Calculated properties

The initial uptake of HfCl4 after the inhibitor thiophene (100 Pa; a full layer wherever it stays) on clean W(110) vs. a-Si3N4 bearing 4.3 NH2/nm² and 4.3 NH/nm² (10 Pa precursor partial pressure) was studied in transition-state theory on optB88-vdW//r²SCAN+rVV10 (no better than guessing on published processes) (remark: r2SCAN+rVV10 missed its lab check on sticking probabilities; first steps on ideal surfaces, not a film's selectivity; one patch of a glass that a learned potential made; the limits are for a further step that takes 1 s or no time; the slab has a lower form; this approach missed its lab check on selectivity; uptake on Si3N4 may be too high; uptake on W(110) is rough), where its minimum log10 ratio of the uptake rate on W(110) to that on Si3N4 at 150 °C equals -13.2, its minimum log10 ratio of the uptake rate on W(110) to that on Si3N4 at 250 °C equals -14.1, its minimum log10 ratio of the uptake rate on W(110) to that on Si3N4 at 350 °C equals -14.7, its upper bound of log_10(r_W(110)/r_Si3N4), r = uptake rate, at 150 °C equals -0.4, its upper bound of log_10(r_W(110)/r_Si3N4), r = uptake rate, at 250 °C equals -1.1 and its upper bound of log_10(r_W(110)/r_Si3N4), r = uptake rate, at 350 °C equals -1.6.